Computed values

Q: What does r²SCAN+rVV10 give for Rb2MoCl4Br2 [I4/mmm]?
A: The largest spin moment on one atom is 1.499 μB.

Task: estimate the r2SCAN result for BaSrBi<sub>2</sub>O<sub>2</sub>Se<sub>3</sub> [Cm].
Answer: formation energy -1.69 eV per atom